First-principles data

At the DD-PBE0 on HSE06 geometries level, a complex of silicon-site phosphorus and the hydrogen interstitial (P_Si–Hᵢ) in tetragonal ZrSiO₄ (I4₁/amd, #141) (charge -1, spin 1/2, about C1 symmetry, nucleus: Zr with 8 O at 2.20 to 2.36 Å, with the most spin) (remark: hardly checked against measurements for such a metal; this charge is never the stable one; much of the isotropic part may be the PAW potential's error; the isotropic part is numerically unsure by about 3 MHz; the orbital term is left out, and may be large; the isotropic part lacks core polarization) shows an isotropic ⁹¹Zr HFCC of 181 MHz. At the HSE06 level, Cl on O's site next to interstitial H in monoclinic ZrO2 (P21/c) (charge -1, spin 1/2, on the O site with 3 Zr at a mean 2.09 Å, about C1 symmetry, nucleus: Zr with 6 O at 2.12 to 2.30 Å and 1 Cl at 2.47 Å, with the most spin) (remark: hardly checked against measurements for such a metal; much of the isotropic part may be the PAW potential's error; the isotropic part is numerically unsure by about 3 MHz; the orbital term is left out, and may be large; the isotropic part lacks core polarization) shows an isotropic ⁹¹Zr HFCC of 75.6 MHz. According to HSE06, hafnium-site tantalum (Ta_Hf) in HfZrO₄ (Pc, #7) (polar orthorhombic phase, Hf and Zr in alternate (001) planes, charge -2, spin 1/2, about C1 symmetry, nucleus: Zr with 7 O at 2.04 to 2.25 Å, 3.4 Å from the atom with the most spin) (remark: hardly checked against measurements for such a metal; this charge is never the stable one; the isotropic part is numerically unsure by about 3 MHz; the isotropic part lacks core polarization) has an isotropic ⁹¹Zr HFCC of -14.8 MHz. At the r²SCAN on HSE06 geometries level, a complex of lanthanum-site hafnium and lanthanum-site zirconium (Hf_La–Zr_La) in A-type La₂O₃ (charge +1, spin 1/2, about Cs symmetry, nucleus: Zr with 5 O at 2.05 to 2.16 Å, part of the defect and with the most spin) (remark: this charge is never the stable one; the isotropic part is numerically unsure by about 3 MHz; the isotropic part lacks core polarization; in a test radical the isotropic part was over 25% off the all-electron value) shows an isotropic ⁹¹Zr HFCC of -6.37 MHz.